Simulation summary

| formula | symmetry | system | functional | defect formation enthalpy ΔHf [eV] |
|---|---|---|---|---|
| K2Mg2Si2O7 | P-31m | neutral Mg vacancy, 39-atom cell, from the pure elements | DFT (PBEsol) | 9.23 |